DFT results

Compound  Symmetry  Theory  Result
tetragonal Y₂Pt₄AuGe₃  P4̄m2  DFT (r2SCAN)  4s orbital population per Ge atom (occupied states) 1.5; occupied Ge 4s band centre relative to E_F -9.49 eV; 4p orbital population per Ge atom (occupied states) 3.0; occupied Ge 4p band centre relative to E_F -4.24 eV
C10H18Cl2N2O4Zn  C2/c  r2SCAN+rVV10  2p orbital population per N atom (occupied states) 3.6; centroid of the occupied N 2p PDOS (E_VBM = 0) -6.61 eV; 1s orbital population per H atom (occupied states) 0.7; centroid of the occupied H 1s PDOS (E_VBM = 0) -4.99 eV; 3d orbital population per Zn atom (occupied states) 10; centroid of the occupied Zn 3d PDOS (E_VBM = 0) -4.35 eV
trigonal ordered LiVSe₁.₅S₀.₅  P3m1  DFT (r2SCAN)  3d orbital population per V atom (occupied states) 3.8; centroid of the occupied V 3d PDOS (E_VBM = 0) -2.02 eV; 4p orbital population per Se atom (occupied states) 4.8; centroid of the occupied Se 4p PDOS (E_VBM = 0) -3.48 eV; 3p orbital population per S atom (occupied states) 4.8; centroid of the occupied S 3p PDOS (E_VBM = 0) -3.85 eV
tetragonal Pd₆CuGa  P4/mmm  DFT (r2SCAN)  4d orbital population per Pd atom (occupied states) 9.3; occupied Pd 4d band centre relative to E_F -2.71 eV; 3d orbital population per Cu atom (occupied states) 9.7; occupied Cu 3d band centre relative to E_F -2.18 eV; 4s orbital population per Ga atom (occupied states) 1.2; occupied Ga 4s band centre relative to E_F -6.92 eV
hexagonal AgAu₃Zn₅  P6₃/mcm  DFT (r2SCAN)  4d orbital population per Ag atom (occupied states) 9.9; occupied Ag 4d band centre relative to E_F -5.34 eV; 5d orbital population per Au atom (occupied states) 9.8; occupied Au 5d band centre relative to E_F -5.21 eV; 3d orbital population per Zn atom (occupied states) 10; occupied Zn 3d band centre relative to E_F -7.86 eV
La2ZnGa4Al3  P-4m2  DFT (r2SCAN)  4s orbital population per Ga atom (occupied states) 1.1; occupied Ga 4s band centre relative to E_F -7.09 eV; 4p orbital population per Ga atom (occupied states) 2.4; occupied Ga 4p band centre relative to E_F -3.33 eV; 3p orbital population per Al atom (occupied states) 2.0; occupied Al 3p band centre relative to E_F -3.95 eV
Sc3Ge7  Cmmm  DFT (r2SCAN)  3d orbital population per Sc atom (occupied states) 2.0; occupied Sc 3d band centre relative to E_F -2.32 eV; 4s orbital population per Ge atom (occupied states) 1.5; occupied Ge 4s band centre relative to E_F -8.47 eV; 4p orbital population per Ge atom (occupied states) 2.7; occupied Ge 4p band centre relative to E_F -3.57 eV
tetragonal HfNi₆Ga  P4/mmm  DFT (r2SCAN)  4p orbital population per Ga atom (occupied states) 2.5; occupied Ga 4p band centre relative to E_F -4.34 eV
rhombohedral La₃PrZr₄O₁₄  R3̄m  DFT (r2SCAN)  5d orbital population per La atom (occupied states) 1.1; centroid of the occupied La 5d PDOS (E_VBM = 0) -2.27 eV; 4f orbital population per La atom (occupied states) 0.2; centroid of the occupied La 4f PDOS (E_VBM = 0) -1.23 eV; 5d orbital population per Pr atom (occupied states) 1.1; centroid of the occupied Pr 5d PDOS (E_VBM = 0) -2.27 eV
Ag2GaAl2  R-3m  DFT (r2SCAN)  3p orbital population per Al atom (occupied states) 2.2; occupied Al 3p band centre relative to E_F -4.38 eV
monoclinic Ti₄AgSi₄  C2/m  DFT (r2SCAN)  3d orbital population per Ti atom (occupied states) 3.0; occupied Ti 3d band centre relative to E_F -1.75 eV; 4d orbital population per Ag atom (occupied states) 9.6; occupied Ag 4d band centre relative to E_F -6.20 eV; 3p orbital population per Si atom (occupied states) 3.1; occupied Si 3p band centre relative to E_F -3.82 eV
half-Heusler TaCoSn  F-43m  DFT (r2SCAN)  5d orbital population per Ta atom (occupied states) 4.0; centroid of the occupied Ta 5d PDOS (E_VBM = 0) -1.87 eV; 3d orbital population per Co atom (occupied states) 8.0; centroid of the occupied Co 3d PDOS (E_VBM = 0) -1.45 eV; 5s orbital population per Sn atom (occupied states) 1.3; centroid of the occupied Sn 5s PDOS (E_VBM = 0) -7.77 eV
La2Ni3PtGa4  P-4m2  DFT (r2SCAN)  5d orbital population per Pt atom (occupied states) 8.9; occupied Pt 5d band centre relative to E_F -3.77 eV; 4s orbital population per Ga atom (occupied states) 1.2; occupied Ga 4s band centre relative to E_F -6.59 eV; 4p orbital population per Ga atom (occupied states) 2.3; occupied Ga 4p band centre relative to E_F -2.88 eV
orthorhombic Sr₃Ag₂In₃  Cmcm  DFT (r2SCAN)  4d orbital population per Ag atom (occupied states) 9.8; occupied Ag 4d band centre relative to E_F -4.94 eV; 5s orbital population per In atom (occupied states) 1.5; occupied In 5s band centre relative to E_F -5.39 eV; 5p orbital population per In atom (occupied states) 2.8; occupied In 5p band centre relative to E_F -1.57 eV
cubic Tl₅AsBr₈  F4̄3m  r2SCAN+rVV10  4p orbital population per Br atom (occupied states) 5.3; centroid of the occupied Br 4p PDOS (E_VBM = 0) -2.16 eV
SrIrIn  Pnma  DFT (r2SCAN)  5d orbital population per Ir atom (occupied states) 8.5; occupied Ir 5d band centre relative to E_F -1.88 eV; 5s orbital population per In atom (occupied states) 1.4; occupied In 5s band centre relative to E_F -5.79 eV; 5p orbital population per In atom (occupied states) 2.1; occupied In 5p band centre relative to E_F -2.79 eV